Calculated properties

| crystal | system | method | E_mix (reference: Pt3S2Se4 and Pt3Te2Se4 sheets of the same type) [meV atom⁻¹] |
|---|---|---|---|
| Pt3 S1 Se4 Te1 | 2D sheet | GGA-PBEsol | 12.42 |